DFT results

C$_{13}$H$_{12}$MnN$_{8}$ (P$\bar{1}$) / r2SCAN+rVV10 shifted to the HSE06 gap / refractive index at long wavelengths: 1.91 / electronic permittivity: 3.65 / refractive index at 589 nm: 2.01 / birefringence at long wavelengths: 0.444 / birefringence at 589 nm: 0.623 / onset of direct absorption at 1 per μm: 2.02 eV